| Formula | Case | Method | Remark | Lower end of the estimated range of log10 of the TiN(100) versus SiO₂ uptake-rate ratio at 150 °C | Lower end of the estimated range of log10 of the TiN(100) versus SiO₂ uptake-rate ratio at 250 °C | Lower end of the estimated range of log10 of the TiN(100) versus SiO₂ uptake-rate ratio at 350 °C | Upper limit of log10 of the uptake rate on TiN(100) over that on SiO₂ at 150 °C | Upper limit of log10 of the uptake rate on TiN(100) over that on SiO₂ at 250 °C | Upper limit of log10 of the uptake rate on TiN(100) over that on SiO₂ at 350 °C |
|---|---|---|---|---|---|---|---|---|---|
| clean TiN(100) vs. a-SiO₂ with 4.1 OH/nm² | initial uptake of methoxo(methyl)bis(methylcyclopentadienyl)hafnium with no inhibitor, 10 Pa precursor partial pressure | transition-state theory on rev-vdW-DF2//r2SCAN+rVV10 (no better than guessing on published processes) | this method missed its lab check on sticking probabilities; first steps on ideal surfaces, not a film's selectivity; one patch of a glass that a learned potential made; the limits are for a further step that takes 1 s or no time; the reference surface relaxed to a lower form; the slab has a lower form; this approach missed its lab check on selectivity; uptake on TiN(100) may be too high | -6.9 | -8.8 | -9.5 | -4.0 | -3.9 | -3.4 |